Simulation summary

Formula, System, Theory, Remark, Result
Ga vacancy near the Al2O3/Ga-terminated GaAs(001) interface, "IF 1, upper cation-terminated (001) GaAs face against Al2O3, depth 6.1 Å in GaAs, NN: 4 As", HSE06, one site in one model; this method missed its lab check, isotropic As-75 hyperfine coupling of the atom with the most spin (charge state -2) 380.1 MHz
As_Ga substitutional defect near the HfO2/GaAs(110) interface, "1.1 Å from interface 2 toward the GaAs bulk, bottom (110) GaAs/HfO2 boundary, bonds to 3 As + 1 O", HSE06, one site in one model; the defect moves or rebonds away from this site; this method missed its lab check, isotropic As-75 hyperfine coupling of the atom with the most spin (charge state -3) 120.5 MHz